First-principles data

Zr2WVO8 (Cmmm), -1.5% biaxial strain in the (001) plane / LAK / electronic density of states near the Fermi level (within about 0.4 eV): 0.243 states/eV per atom / electron spin polarization in an energy window around E_F: 87.77 % / maximum local spin moment: 2.288 Bohr magnetons